First-principles data

- La2Rh4GeSi3 (No. 115): r²SCAN width of the hyperbolic region 0.00 eV, mean imaginary dielectric constant ε₂ due to interband transitions at wavelengths of 800 to 2500 nm 39
- ScCu2Zn9 (No. 141): r²SCAN width of the hyperbolic region 0.00 eV, mean imaginary dielectric constant ε₂ due to interband transitions at wavelengths of 800 to 2500 nm 51
- La2Pd3AgSn4 (No. 115): r²SCAN width of the hyperbolic region 0.00 eV, mean imaginary dielectric constant ε₂ due to interband transitions at wavelengths of 800 to 2500 nm 24
- AgZn3 (No. 44): r²SCAN width of the hyperbolic region 0.00 eV, mean imaginary dielectric constant ε₂ due to interband transitions at wavelengths of 800 to 2500 nm 14
- Ta3Nb4Zn (No. 123): r²SCAN width of the hyperbolic region 0.00 eV, mean imaginary dielectric constant ε₂ due to interband transitions at wavelengths of 800 to 2500 nm 48
- Sr2CaPt7B2 (No. 166): r²SCAN width of the hyperbolic region 0.00 eV, mean imaginary dielectric constant ε₂ due to interband transitions at wavelengths of 800 to 2500 nm 41
- Pt3Cd (No. 65): r²SCAN width of the hyperbolic region 0.00 eV, mean imaginary dielectric constant ε₂ due to interband transitions at wavelengths of 800 to 2500 nm 40
- BaAg9In2 (No. 166): r²SCAN width of the hyperbolic region 0.00 eV, mean imaginary dielectric constant ε₂ due to interband transitions at wavelengths of 800 to 2500 nm 55
- Mn2Fe3 (No. 123): r²SCAN width of the hyperbolic region 0.00 eV, mean imaginary dielectric constant ε₂ due to interband transitions at wavelengths of 800 to 2500 nm 58
- Ca2Pd4GaSi3 (No. 115): r²SCAN width of the hyperbolic region 0.00 eV, mean imaginary dielectric constant ε₂ due to interband transitions at wavelengths of 800 to 2500 nm 38
- CaPdGa (No. 57): r²SCAN width of the hyperbolic region 0.00 eV, mean imaginary dielectric constant ε₂ due to interband transitions at wavelengths of 800 to 2500 nm 38
- Ca3Ni4Cu2 (No. 12): r²SCAN width of the hyperbolic region 0.00 eV, mean imaginary dielectric constant ε₂ due to interband transitions at wavelengths of 800 to 2500 nm 32